Calculations on the hydrated C3H5O3⁻ ion in solution (singlet, protonated at alcohol O; ligand, in any protonation state: L-lactate) with B3LYP-D4/C-PCM with no outer waters yield an O–H bond length for the most positively charged H of 0.980 Å and a zero point energy EZP of 213.9 kJ mol⁻¹.